Computed values

With DFT (r2SCAN), we obtain for ZnCoFe4O8 (space group No. 216) a V/N of 10.6 A^3/atom.
Calculations on the (210) surface plane of LaY17Ir6O36 (space group No. 1) with DFT (r2SCAN) (remark: may be polar) yield a γ_surf of 1.51 J/m2.
Calculations on H_i in Pr3Si2O7Cl3 (space group No. 4) with r2SCAN+rVV10, against HSE06's band edges (remark: 4f levels left out) yield a trap depth of the deepest defect level, relative to the nearest band edge of 2.26 eV, a depth of the donor charge transition level from the CBM of 2.26 eV, an acceptor level above the VBM of 4.12 eV and an E_f(H_i⁺, EF = E_VBM) of -2.07 eV.
With r2SCAN+rVV10, we obtain for AgGePS (space group No. 29) a net magnetic moment μ of 0.00 μB/atom.
Calculations on ordered In0.75Ga0.25P (space group No. 215) with DFT (r2SCAN) yield a formation energy per atom of -0.39 eV atom⁻¹.
With DFT (r2SCAN), we obtain for a dilute Bi impurity in Co2AlSi2 (space group No. 164) a ΔH_sol(Bi) of 3.20 eV, an enthalpy of solution of Bi at saturation of 3.20 eV and a Bi-induced volume change per dopant atom of 14.1 Å3.
Calculations on Bi(NS2)8(AsF6)7F6 (space group No. 12) with rev-vdW-DF2 yield a calculated density of 2.92 g/cc and an E_compound − E_competing phases of 105 meV atom⁻¹.
With DFT (r2SCAN), we obtain for Nd2Mn4Ir13 (space group R3m) (remark: 4f moments left out) a largest atom-resolved magnetic moment of 3.94 Bohr magnetons, a magnetization of 0.12 T, an abs((N_↑ − N_↓)/(N_↑ + N_↓)) at EF of 9 % and an energy of the lowest non-ferromagnetic order relative to the ferromagnetic state of -35 meV per magnetic atom.
Calculations on Zn3Ni36FeO40 (space group P-1) with hybrid DFT (HSE06) (remark: the magnetic order is undecided) yield a net magnetic moment μ of 0.05 μB/atom.
Calculations on Sc4ZrV23Ge24 (space group C2) with DFT (r2SCAN) yield a bulk modulus B0 of 141 GPa.
With r2SCAN+U, we obtain for Ba24ZnV7O40 (space group No. 119) (remark: the magnetic order is undecided) a net magnetic moment μ of 0.01 μB/atom.
With DFT (r2SCAN), we obtain for the (201) surface plane of RuNbO4 (space group No. 12) a γ_surf of 0.94 J/m2.
Calculations on the (101) surface plane of scheelite-type calcium molybdate with DFT (r2SCAN) yield a γ_surf of 0.68 J/m2.
Calculations on Mn3OF5 (space group No. 12) with r2SCAN+U yield a G-modulus of 35 GPa and a modulus of elasticity of 93 GPa.
With DFT (r2SCAN), we obtain for the (100) surface of Hf3ZrN3 (space group I-43m) a γ_surf of 1.58 J/m2.
Calculations on Mg15RuSi16O48 (space group No. 8) with DFT (r2SCAN) yield a G-modulus of 121 GPa and a modulus of elasticity of 307 GPa.
Calculations on the (110) surface plane of Hg8Zn3MnTe12 (space group No. 1) with r2SCAN+rVV10 yield a γ_surf of 0.40 J/m2.
With r2SCANh, we obtain for rock-salt cobalt monoxide (space group No. 225) a largest atom-resolved magnetic moment of 2.58 Bohr magnetons, a magnetization of 0.00 T and an energy of the lowest non-ferromagnetic order relative to the ferromagnetic state of -77 meV per magnetic atom. When it is measured, the ordered moment is 3.8 μB (rock salt, for Co).
Calculations on a neutral O vacancy in CaPd3O4 (space group Pm-3n) with DFT (r2SCAN) yield a vacancy-induced change in total magnetic moment of 0.00 Bohr magnetons.
With DFT (r2SCAN), we obtain for the (131) surface plane of Ho6P5 (space group No. 12) (remark: on (131), next to Ho) a dissociation barrier of adsorbed NH3 (r2SCAN) of 0.89 eV, a r2SCAN final-state (FS) energy of NH3 split into neighbouring adsorbates of -2.29 eV and a DFT-r2SCAN transition-state energy for bond cleavage in NH3 of -0.14 eV.
Calculations on Ga5As3Te3 (space group No. 7) with DFT (r2SCAN) yield a net magnetic moment μ of 0.00 μB/atom.
With DFT (r2SCAN), we obtain for the (31-1) surface plane of GdMoO4Cl (space group No. 12) a γ_surf of 0.45 J/m2.
With hybrid DFT (HSE06), we obtain for zirconium trisulfide (space group No. 11) a theoretical Eg of 1.98 eV. Experiment gives it an optical gap of 2.2 eV (ZrSe3 type, optical absorption).
With DFT (r2SCAN), we obtain for Hf7WO16 (space group No. 225) a bulk modulus B0 of 275 GPa.